| Compound | Symmetry | expt. | Method | Theoretical least direct gap [eV] |
|---|---|---|---|---|
| Y3Sc2Al3O12 | Ia-3d | band gap = 6.0 eV (garnet, 298 K) | B3LYP | 6.38 |